First-principles data

We ran r2SCAN meta-GGA on BiGaO3 in Pmc21 and found that its mean on site force constant (Bi) is 197 N/m, its mean on site force constant (Ga) is 290 N/m and its mean on site force constant (O) is 189 N/m. When electron carriers in CsLiBr₂ in P4/nmm is calculated with HSE06 + SOC, the Seebeck coefficient at 600 K (doping 1e+18 per cm³) is -450 μV/K, the Seebeck coefficient at 600 K (doping 1e+19 per cm³) is -257 μV/K and the Seebeck coefficient at 600 K (doping 1e+20 per cm³) is -96 μV/K. We ran r2SCAN+rVV10 on Ba₂BiFeS₅ in Pnma (temperature: 300 K) and found that its lattice thermal conductivity within one 100 nm grain (a) is 0.97 W/(m K), its lattice thermal conductivity within one 100 nm grain (b) is 1.2 W/(m K) and its lattice thermal conductivity within one 100 nm grain (c) is 0.87 W/(m K). We ran r2SCAN+U on NaVSi₂O₆ pyroxene and found that its formation energy is -2.88 eV/atom.